- Ag$_{2}$HgSiSe$_{4}$ (Pc, #7): r2SCAN+rVV10 computed band gap 0.83 eV
- TlIn$_{7}$Te$_{8}$Se$_{4}$ (P1, #1): r2SCAN computed band gap 0.96 eV
- AgZnSiO$_{2}$(BO$_{3}$) (P6$_{5}$, #170): HSE06 computed band gap 3.53 eV
- Mg$_{2}$BeS$_{3}$ (Cmc2$_{1}$, #36): HSE06 computed band gap 4.90 eV
- Ga$_{16}$AlSn$_{7}$O$_{39}$F (Pm, #6): r2SCANh computed band gap 3.89 eV
- La2MgO4 (Pbam): HSE06 computed band gap 3.73 eV
- AgCu$_{2}$NbTe$_{4}$ (P$\bar{4}$2m, #111): HSE06 computed band gap 1.44 eV
- LiCaMnV2(PO4)3 (Cc): r2SCAN+U computed band gap 2.20 eV
- Ba2BiScO6 (Fm-3m): HSE06 computed band gap 3.47 eV
- Sr$_{3}$Mg$_{2}$As$_{2}$Se$_{2}$ (R$\bar{3}$m, #166): r2SCAN+rVV10 computed band gap 1.84 eV
- Mg$_{2}$ZnO$_{3}$ (P$\bar{3}$m1, #164): HSE06 computed band gap 4.97 eV
- GeSi$_{2}$O$_{6}$ (C2, #5): HSE06 computed band gap 6.81 eV
- ordered Ba$_{0.5}$Sr$_{0.5}$Ge$_{0.5}$Si$_{1.5}$ (Pnma, #62): HSE06 computed band gap 1.20 eV
- KAlTaO$_{3}$F$_{3}$ (I2$_{1}$2$_{1}$2$_{1}$, #24): HSE06 computed band gap 6.14 eV
- AcBi12Sc11O36 (P1): HSE06 computed band gap 3.48 eV
- β-sulfur trioxide: DD-r2SCANH computed band gap 10.55 eV
- TaVO$_{5}$ (Pnma, #62), start: r²SCAN: GW (G₀W₀@r2SCAN) computed band gap 4.27 eV
- orthorhombic LaNdCu2O2Se2 (#51): HSE06 (remark: 4f levels left out) computed band gap 2.56 eV
- RbScHf$_{2}$Se$_{6}$ (P$\bar{3}$1m, #162): HSE06 computed band gap 1.67 eV
- ordered W$_{0.5}$Mo$_{0.5}$O$_{3}$ (P$\bar{6}$, #174): HSE06 computed band gap 4.03 eV
- LiRu2Cu (P-3m1): r2SCAN+rVV10 computed band gap 0.00 eV
- AuReN$_{2}$ (P6$_{3}$/mmc, #194): PBEsol computed band gap 0.00 eV
- LiAl5Sb4Te2 (C2): HSE06 computed band gap 1.82 eV
- Pd$_{5}$Ga$_{2}$Ge (Pbam, #55): r2SCAN computed band gap 0.00 eV
- ordered Cs$_{2}$In$_{1.5}$Al$_{0.5}$SiP$_{4}$ (C2, #5): HSE06 computed band gap 2.33 eV
- Li$_{2}$ZnSiTe$_{2}$Se$_{2}$ (Pc, #7): HSE06 computed band gap 2.44 eV
- YPt5Si (P4/mmm): r2SCAN computed band gap 0.00 eV
- ordered In$_{1.5}$Ga$_{0.5}$Ge$_{5}$N$_{8}$ (P1, #1): HSE06 computed band gap 2.17 eV
- Ca$_{3}$GeO$_{5}$ (P4/ncc, #130), start: r²SCAN: GW (G₀W₀@r2SCAN) computed band gap 5.75 eV
- FeGa (Pmna, #53): r2SCAN computed band gap 0.00 eV
- RbSr$_{5}$Cr$_{8}$P$_{8}$ (Amm2, #38): HSE06 computed band gap 0.00 eV
- NaAlSiO4 (I-4): HSE06 computed band gap 6.77 eV